Simulation summary

1. bare TiN(100), reaction Hf(MeCp)2Me2 → C14H19Hf* + H* (by C-H scission, with the H going to the surface's N; Hf(MeCp)2Me2 = dimethylbis(methylcyclopentadienyl)hafnium), 1.78 nm² cell, gas at 10 Pa: transition-state theory on r2SCAN+rVV10 (remark: this method missed its lab check on sticking probabilities; the product can fall back, so it assumes a further step that takes 1 s; with estimated vibrations) common logarithm of the net per-site reaction rate in s⁻¹ at 150 °C, competition from other reactions ignored -12.5, common logarithm of the net per-site reaction rate in s⁻¹ at 250 °C, competition from other reactions ignored -13.0, common logarithm of the net per-site reaction rate in s⁻¹ at 350 °C, competition from other reactions ignored -13.4, common logarithm of the net per-site reaction rate in s⁻¹ at 450 °C, competition from other reactions ignored -13.7
2. w-CoO(0001) with a bridging OH density of 5.7 × 10¹⁴ cm⁻² (Co native oxide model), reaction O-H* + Ru(tmm)(CO)3 → O-Ru(CO)3(tmm·H)* (Ru(tmm)(CO)3 = tricarbonyl(trimethylenemethane)ruthenium) at a full inhibitor layer of butylphosphonic acid (bound by BuPO3H2 → PC4H10O3* + H*; 2.8 per nm²), 1.40 nm² cell: rev-vdW-DF2//r2SCAN+rVV10 (remark: not checked against measurements; a higher saddle may lie on the way; a surface atom is drawn up, over an unknown barrier; an unconfirmed saddle; other bonds change too; the true top may be higher; this method nearly closes the oxide's gap) apparent barrier (transition state vs. separated reactants) 0.28 eV, E_TS − E_IS, with the adsorbed state as initial state (IS) 0.80 eV, ΔE_TS, inhibited minus uninhibited surface, each at its best site -0.16 eV
3. clean (111) facet of Pt, reaction Ru(acac)2(CO)2 → Ru(acac)(CO)2* + acac* (Ru(acac)2(CO)2 = bis(acetylacetonato)dicarbonylruthenium), 1.67 nm² cell: RPBE//r2SCAN+rVV10 (remark: r2SCAN+rVV10 missed its lab check on barriers; a higher saddle may lie on the way; its electronic state is in doubt; the saddle may be that of another motion) apparent barrier (transition state vs. separated reactants) 1.75 eV
4. bare W(110), reaction Hf(OiPr)4 → C12H27HfO4* + H* (by C-H scission; Hf(OiPr)4 = tetraisopropoxohafnium) at a full inhibitor layer of butanethiol (bound by BuSH → C4H9S* + ½ H2; 6.1 per nm²), less one molecule per cell,, 1.48 nm² cell, gas at 10 Pa: transition-state theory on optB88-vdW//r2SCAN+rVV10 (remark: not checked against measurements; assumes that the H is carried off; the reference layer relaxed to a lower form; with estimated vibrations) common logarithm of the net per-site reaction rate in s⁻¹ at 150 °C, competition from other reactions ignored -10.6, common logarithm of the net per-site reaction rate in s⁻¹ at 250 °C, competition from other reactions ignored -9.8, common logarithm of the net per-site reaction rate in s⁻¹ at 350 °C, competition from other reactions ignored -9.2
5. amorphous WO3 with 4.1 OH/nm² (model of the native oxide on W), reaction O-H* + Hf(NMe2)4 → O-Hf(NMe2)3* + HNMe2 (Hf(NMe2)4 = tetrakis(dimethylamido)hafnium) at a full inhibitor layer of butylphosphonic acid (bound by BuPO3H2 + OH* → PC4H10O3* + H2O; 1.4 per nm²), 1.46 nm² cell: optB88-vdW//r2SCAN+rVV10 (remark: not checked against measurements; may be too low, as electrons probably enter the slab's coarsely sampled conduction band; one patch of a glass that a learned potential made) energy change of reaction from isolated reactants to adsorbed products -2.54 eV, reaction energy to the fully separated products, referenced to the separated reactants -1.85 eV
6. bare Cu(111), bis(cyclopentadienyl)nickel adsorbed, 0.88 nm² cell: rev-vdW-DF2//r2SCAN+rVV10 (remark: this method missed its lab check on desorption) adsorption energy of the intact molecule, negative when bound -0.81 eV
7. amorphous Ta2O5 with adsorbed O-MoO2(acac)* (OH density 4.7 per nm²) from the reaction of MoO2(acac)2 with O-H* that releases acetylacetone, reaction MoO2(acac)* + H2 → MoHO(OH)(acac)*, 1.27 nm² cell: r2SCAN+rVV10 (remark: not checked against measurements; one patch of a glass that a learned potential made; the precursor's own reaction is doubtful; the reference surface relaxed to a lower form; the slab has a lower form) E_TS − E_IS, with the adsorbed state as initial state (IS) 1.60 eV, apparent barrier (transition state vs. separated reactants) 1.48 eV, energy change of reaction from isolated reactants to adsorbed products 0.70 eV
8. amorphous HfO2 with 6.7 F per nm², reaction Ru(tmm)(CO)3 → Ru(tmm)(CO)2* + CO (Ru(tmm)(CO)3 = tricarbonyl(trimethylenemethane)ruthenium) at a full inhibitor layer of aniline (bound by aniline → aniline*; 3.3 per nm²), 1.19 nm² cell, gas at 10 Pa: transition-state theory on r2SCAN+rVV10 (remark: not checked against measurements; from a constrained structure, not a true saddle; one patch of a glass that a learned potential made; the slab has a lower form; with estimated vibrations) common logarithm of the net per-site reaction rate in s⁻¹ at 150 °C, competition from other reactions ignored -24.5, common logarithm of the net per-site reaction rate in s⁻¹ at 250 °C, competition from other reactions ignored -20.1, common logarithm of the net per-site reaction rate in s⁻¹ at 350 °C, competition from other reactions ignored -17.0
9. amorphous Si3N4 with 4.3 NH2 and 4.3 NH per nm², reaction N-H* + HfCl4 → N-HfCl3* + HCl at a full inhibitor layer of pinacolborane (bound by HBpin + H* → BC6H12O2* + H2; 1.7 per nm²), 1.16 nm² cell, gas at 10 Pa: transition-state theory on r2SCAN+rVV10 (remark: not checked against measurements; its edge-sharing tetrahedra may be unusually reactive; one patch of a glass that a learned potential made; the separated products may be too high; the slab has a lower form; with estimated vibrations) E_a for desorption of the gaseous product (Arrhenius, 250 °C) 0.55 eV, log10 of the prefactor of desorption of the gaseous product in s⁻¹ at 250 °C 15.8, lg(k_des/s⁻¹) for gaseous product desorption, T = 250 °C 10.5
10. amorphous SiO2 with 4.1 OH per 100 Å² of surface, reaction O-H* + HfCl4 → O-HfCl3* + HCl at a full inhibitor layer of phenol (bound by phenol + OH* → C6H5O* + H2O; 4.1 per nm²), less one molecule per cell,, 1.45 nm² cell, gas at 10 Pa: transition-state theory on HSE06-D3(BJ)//r2SCAN+rVV10 (remark: not checked against measurements; one patch of a glass that a learned potential made; the slab has a lower form; with estimated vibrations) Arrhenius E_a of the reaction from the adsorbed state at 250 °C 1.35 eV, base-10 logarithm of the unimolecular rate constant from the adsorbed state in s⁻¹ at 250 °C -1.6, log10 of the rate constant of the reverse reaction in s⁻¹ at 250 °C 7.1, lg of the reactive collision probability at the surface at 250 °C -12.3
11. Si0.5Ge0.5(100)-(2×1), with one H on each dimer atom, reaction Ge-H* + MoF6 → Ge-MoF5* + HF, 1.22 nm² cell: HSE06-D3(BJ)//r2SCAN+rVV10 (remark: r2SCAN+rVV10 missed its lab check on barriers; a higher saddle may lie on the way; an electron probably moves on adsorption; its electronic state is in doubt; one random arrangement of the alloy; the path was followed in a higher electronic state) E_TS − E_IS, with the adsorbed state as initial state (IS) 1.43 eV
12. bare WC(0001), ending in W, reaction Ru(tmm)(CO)3 → Ru(tmm)(CO)2* + CO* (Ru(tmm)(CO)3 = tricarbonyl(trimethylenemethane)ruthenium) at a full inhibitor layer of aniline (bound by aniline → C6H6N* + ½ H2; 3.4 per nm²), less one molecule per cell,, 0.88 nm² cell: r2SCAN+rVV10 (remark: a spectator ligand has slipped on or left its metal; the layer has a lower form) reacting Ru–C bond distance at the saddle point 2.73 angstrom, reacting C–W bond distance at the saddle point 2.18 angstrom
13. amorphous Al2O3 with 7.2 OH per nm², reaction O-H* + MoO2(acac)2 → O-MoO2(acac)* + Hacac (MoO2(acac)2 = bis(acetylacetonato)dioxomolybdenum) at a full inhibitor layer of bis(dimethylamino)dimethylsilane (bound by SiMe2(NMe2)2 + H* → SiC4H12N* + C2H7N; 1.8 per nm²), less one molecule per cell,, 1.11 nm² cell: ωB97M-V//r2SCAN+rVV10 (remark: not checked against measurements; one patch of a glass that a learned potential made; the slab has a lower form) energy change of reaction from isolated reactants to adsorbed products -1.65 eV, reaction energy to the fully separated products, referenced to the separated reactants -0.74 eV
14. bare C54-TiSi2(001) slab, reaction [C4H9O3P]H* + Hf(NMe2)4 → [C4H9O3P]Hf(NMe2)3* + HNMe2 (Hf(NMe2)4 = tetrakis(dimethylamido)hafnium) at a full inhibitor layer of butylphosphonic acid (bound by BuPO3H2 → PC4H10O3* + H*; 3.8 per nm²), less one molecule per cell,, 1.57 nm² cell, gas at 10 Pa: transition-state theory on optB88-vdW//r2SCAN+rVV10 (remark: not checked against measurements; a chelated product may be lower; from a constrained structure, not a true saddle; the slab has a lower form; the true top may be higher; with estimated vibrations) common logarithm of the net per-site reaction rate in s⁻¹ at 150 °C, competition from other reactions ignored 3.0, common logarithm of the net per-site reaction rate in s⁻¹ at 250 °C, competition from other reactions ignored 1.0, common logarithm of the net per-site reaction rate in s⁻¹ at 350 °C, competition from other reactions ignored -0.3
15. clean (110) facet of Mo, reaction Mo(cht)(CO)3 → Mo(cht)(CO)2* + CO* (Mo(cht)(CO)3 = tricarbonyl(cycloheptatriene)molybdenum) at a full inhibitor layer of aniline (bound by aniline → C6H6N* + ½ H2; 2.6 per nm²), 1.54 nm² cell: rev-vdW-DF2//r2SCAN+rVV10 (remark: not checked against measurements) energy change of reaction from isolated reactants to adsorbed products -0.16 eV
16. clean (111) facet of Rh, reaction MoO2Cl2 → MoO2Cl* + Cl* at a full inhibitor layer of butanethiol (bound by BuSH → C4H9S* + ½ H2; 7.0 per nm²), less one molecule per cell,, 0.99 nm² cell, gas at 10 Pa: transition-state theory on r2SCAN+rVV10 (remark: not checked against measurements; r2SCAN+rVV10's magnetism here may be an artefact; the product can fall back, so it assumes a further step that takes 1 s; the reference layer relaxed to a lower form; with estimated vibrations) common logarithm of the net per-site reaction rate in s⁻¹ at 250 °C, competition from other reactions ignored -22.5, common logarithm of the net per-site reaction rate in s⁻¹ at 400 °C, competition from other reactions ignored -20.4, common logarithm of the net per-site reaction rate in s⁻¹ at 550 °C, competition from other reactions ignored -19.1